DFT results

When the (100) surface plane of Bi3InTe4 in I4/mmm (film 12.8 angstroms in thickness) is calculated with HSE03 (remark: doubtful: it includes the strain energy of another functional's geometry), the surface energy is 0.18 J/m2.